DFT results

Within r2SCAN meta-GGA, Hf2Au3Ga3 in Amm2 is found to have a density of states within about 0.2 eV of the Fermi level of 0.461 states/eV per atom. Within DFT (PBEsol), Zr2MoN3 in P-3m1 (uniaxially strained by -2.4% along [0001]) is found to have a density of states within about 0.2 eV of the Fermi level of 0.530 states/eV per atom, an energy relative to the unstrained cell of 4.969 meV/atom and a uniaxial stress, positive in tension of -5.926 GPa. Within DFT-LDA, a sheet of HfNbSeSTe2 (+4.8% uniaxial strain in its plane, at right angles to a shortest lattice vector, other dimensions held) (remark: doubtful) is found to have a density of states within about 0.2 eV of the Fermi level of 0.619 states/eV per atom. Within DFT (PBEsol), SnGeSi in Imm2 (uniaxially strained by +2% along [100]) is found to have a density of states within about 0.2 eV of the Fermi level of 0.062 states/eV per atom, an energy relative to the unstrained cell of 2.611 meV/atom and a uniaxial stress, positive in tension of 1.743 GPa. AgCu2Al in R3m (at a pressure of 6 GPa) was studied in DFT (PBEsol), where its density of states within about 0.2 eV of the Fermi level equals 0.263 states/eV per atom. ordered Zr0.5Ti0.5H in Pmmm ((010) in-plane biaxial strain of +2%) was studied in DFT (PBEsol), where its density of states within about 0.2 eV of the Fermi level equals 0.583 states/eV per atom, its mean Fermi velocity equals 2.778 10⁵ m/s, its energy relative to the unstrained cell equals 6.394 meV/atom and its mean in-plane stress, positive in tension equals 4.440 GPa. Within WC, dimanganese phosphide (Mn2P) in P-62m (nonmagnetic calculation) (remark: doubtful: the average over energy may be far from the value at the Fermi level itself, and can even change the other way) is found to have a density of states within about 0.2 eV of the Fermi level of 1.098 states/eV per atom. Within DFT (PBEsol), ordered In0.5Ga0.5Se in P4/mmm ((001) in-plane biaxial strain of +3%) is found to have a density of states within about 0.2 eV of the Fermi level of 0.401 states/eV per atom and a mean in-plane stress, positive in tension of 2.512 GPa. Ba2Zr2Se3Te3 in Amm2 was studied in DFT (PBEsol), where its density of states within about 0.2 eV of the Fermi level equals 0.236 states/eV per atom. LaGa2 in P6/mmm was studied in DFT (PBE), where its density of states within about 0.2 eV of the Fermi level equals 0.538 states/eV per atom and its mean Fermi velocity equals 4.696 10⁵ m/s. Within r2SCAN meta-GGA, Mn2FePtNi4 in Pmm2 (-3% biaxial strain in the (010) plane) is found to have a density of states within about 0.2 eV of the Fermi level of 0.591 states/eV per atom, a spin polarisation near the Fermi level of -36.33 % and a largest spin moment on one atom of 3.561 μB. ordered ReS1.5Se0.5 in P3m1 was studied in DFT (PBE), where its density of states within about 0.2 eV of the Fermi level equals 0.777 states/eV per atom.